Compound	Symmetry	Method	Remark	CBM effective mass [mₑ]
HfSiC₂	R3m, #160	DFT (PBEsol)	doubtful	0.61